Simulation summary

AlSc₂Si₂ [P4/mbm] was studied in r2SCAN meta-GGA, where its magnitude of C_Q(Al) equals 1.34 MHz, its highest-frequency Al NQR line equals 0.401 MHz, its main component V_zz of the EFG tensor at Si equals -2.82 ×10²¹ V/m² and its Si quadrupolar asymmetry parameter η_Q equals 0.23.

In₂Pd₂Sr [C2/m] was studied in r2SCAN meta-GGA, where its magnitude of C_Q(Pd) equals 139 MHz, its highest-frequency Pd NQR line equals 39.8 MHz, its main component V_zz of the EFG tensor at In equals 5.63 ×10²¹ V/m², its In quadrupolar asymmetry parameter η_Q equals 0.06, its magnitude of C_Q(In) equals 105 MHz and its highest-frequency In NQR line equals 17.5 MHz.

K₂Np₃O₁₂Sc [C2/m] was studied in r2SCAN+U, where its magnitude of C_Q(Sc) equals 5.54 MHz and its highest-frequency Sc NQR line equals 1.16 MHz.

As₂Bi₂Pd₇Zn [C2/m] was studied in r2SCAN meta-GGA, where its magnitude of C_Q(As) equals 48.9 MHz and its highest-frequency As NQR line equals 24.5 MHz.

C10H14B2Cl4N2O4Pt [P-1] was studied in r2SCAN+rVV10, where its magnitude of C_Q(B) equals 2.90 MHz and its highest-frequency B NQR line equals 1.47 MHz.

CeLi₂Rb₂S₄ [C2/m] was studied in r2SCAN+rVV10, where its magnitude of C_Q(Li) equals 0.048 MHz, its highest-frequency Li NQR line equals 0.026 MHz, its main component V_zz of the EFG tensor at Ce equals 9.43 ×10²¹ V/m² and its Ce quadrupolar asymmetry parameter η_Q equals 0.05.

ScCu2AgGa2 [P-3m1] was studied in r2SCAN meta-GGA, where its magnitude of C_Q(Ga) equals 38.0 MHz and its highest-frequency Ga NQR line equals 19.0 MHz.

RbCuWS4 [P21/m] was studied in r2SCAN+rVV10, where its magnitude of C_Q(Cu) equals 8.75 MHz, its highest-frequency Cu NQR line equals 4.43 MHz, its main component V_zz of the EFG tensor at W equals -7.31 ×10²¹ V/m² and its W quadrupolar asymmetry parameter η_Q equals 0.22.

Within r2SCAN meta-GGA, Ga₆Hf₁₀N [P3̄1m] is found to have a magnitude of C_Q(N) of 0.101 MHz and a highest-frequency N NQR line of 0.076 MHz.

BaCaRhIn2 [P4/mmm] was studied in r2SCAN meta-GGA, where its magnitude of C_Q(Ca) equals 5.58 MHz, its highest-frequency Ca NQR line equals 1.20 MHz, its main component V_zz of the EFG tensor at Rh equals 8.56 ×10²¹ V/m², its Rh quadrupolar asymmetry parameter η_Q equals 0.00, its main component V_zz of the EFG tensor at In equals -26.3 ×10²¹ V/m² and its In quadrupolar asymmetry parameter η_Q equals 0.77.

Within r2SCAN+rVV10, KGeBr3 [P21/m] is found to have a magnitude of C_Q(Ge) of 39.8 MHz and a highest-frequency Ge NQR line of 6.64 MHz.

FeH₆LiNa₃ [R3̄m] was studied in r2SCAN meta-GGA, where its magnitude of C_Q(Li) equals 0.331 MHz, its highest-frequency Li NQR line equals 0.165 MHz, its main component V_zz of the EFG tensor at Fe equals -0.012 ×10²¹ V/m², its Fe quadrupolar asymmetry parameter η_Q equals 0.00, its main component V_zz of the EFG tensor at H equals 0.71 ×10²¹ V/m² and its H quadrupolar asymmetry parameter η_Q equals 0.18.

GePd₂Tm [Pnma] was studied in r2SCAN meta-GGA, where its magnitude of C_Q(Ge) equals 25.5 MHz and its highest-frequency Ge NQR line equals 4.15 MHz.

Within r2SCAN meta-GGA, CoPd [Cmmm] is found to have a magnitude of C_Q(Pd) of 28.6 MHz and a highest-frequency Pd NQR line of 7.57 MHz.

Within r2SCAN meta-GGA, C₂GaInV₄ [P6̄m2] is found to have a magnitude of C_Q(Ga) of 54.5 MHz, a highest-frequency Ga NQR line of 27.3 MHz, a main component V_zz of the EFG tensor at C of 0.11 ×10²¹ V/m² and a C quadrupolar asymmetry parameter η_Q of 0.00.

descloizite (HO₅PbVZn) was studied in r2SCAN meta-GGA, where its magnitude of C_Q(H) equals 0.238 MHz and its highest-frequency H NQR line equals 0.179 MHz.

Within r2SCAN+U+rVV10, TlAgCo2Br6 [C2/c] is found to have a magnitude of C_Q(Co) of 6.81 MHz and a highest-frequency Co NQR line of 1.43 MHz.

Within r2SCAN+rVV10, Mg(ClO₃)₂·2H₂O [P2₁/c] is found to have a magnitude of C_Q(Cl) of 59.6 MHz and a highest-frequency Cl NQR line of 29.8 MHz.

Br₆Cd₂KNa [R3] was studied in r2SCAN+rVV10, where its magnitude of C_Q(Na) equals 0.571 MHz and its highest-frequency Na NQR line equals 0.286 MHz.

AtCuO₆Sr₂ [I4/m] was studied in r2SCAN+U, where its magnitude of C_Q(Cu) equals 84.2 MHz, its highest-frequency Cu NQR line equals 42.1 MHz, its main component V_zz of the EFG tensor at At equals -15.6 ×10²¹ V/m² and its At quadrupolar asymmetry parameter η_Q equals 0.00.

CuF₆Ga [R3̄] was studied in r2SCAN meta-GGA, where its magnitude of C_Q(Ga) equals 1.81 MHz, its highest-frequency Ga NQR line equals 0.903 MHz, its main component V_zz of the EFG tensor at F equals 16.7 ×10²¹ V/m² and its F quadrupolar asymmetry parameter η_Q equals 0.35.

Within r2SCAN meta-GGA, AsSc₂Te [P6₃/mmc] is found to have a magnitude of C_Q(As) of 11.2 MHz, a highest-frequency As NQR line of 5.61 MHz, a main component V_zz of the EFG tensor at Te of 2.82 ×10²¹ V/m² and a Te quadrupolar asymmetry parameter η_Q of 0.00.

Within r2SCAN meta-GGA, Y2Rh2Cu [Immm] is found to have a magnitude of C_Q(Cu) of 35.6 MHz and a highest-frequency Cu NQR line of 17.9 MHz.

Within r2SCAN meta-GGA, SrMg2AuSn [I4mm] is found to have a magnitude of C_Q(Mg) of 0.411 MHz, a highest-frequency Mg NQR line of 0.109 MHz, a main component V_zz of the EFG tensor at Sn of 13.2 ×10²¹ V/m² and a Sn quadrupolar asymmetry parameter η_Q of 0.00.